Simulation summary

Compound & Case & Theory & Remark & Result \\
\hline
HCOOH* → HCOO* + H* on acac-precovered Mo(110) (2.3 acac/nm²) & 1.75 nm² cell, acac: acetylacetonate & optB88-vdW//rev-vdW-DF2 & the same calculation in rev-vdW-DF2 missed its lab check on clean surfaces' barriers; the layer has a lower arrangement that the search missed & forward barrier E$_a$,fwd, referenced to the adsorbed reactant 0.62 eV; reverse E$_a$ relative to isolated adsorbed products 1.50 eV \\
CH$_3$OH* dissociation to CH$_3$O* + H* on O/Ru(10$\bar{1}$5) with 8.9 O atoms/nm² & lateral cell area: 1.35 nm² & RPBE//rev-vdW-DF2 & the layer rearranges into a higher form than its reference, and a lower one may exist; the search may have missed a lower arrangement of the layer & forward barrier E$_a$,fwd, referenced to the adsorbed reactant 1.43 eV; reverse E$_a$ relative to isolated adsorbed products 0.99 eV; E$_{TS}$(covered) − E$_{TS}$(clean), both relative to the gas phase 0.89 eV \\
elementary step Ir(cyclo[CCH$_2$CH$_2$CHCHCH$_2$CH$_2$CH])(ads) → Ir(ads) + cyclo[CCH$_2$CH$_2$CHCHCH$_2$CH$_2$CH](ads) on the Ir(100) surface & - & RPBE//rev-vdW-DF2 & a much lower path may exist; an earlier saddle may be higher; further bonds break past the saddle & forward barrier E$_a$,fwd, referenced to the adsorbed reactant 1.67 eV \\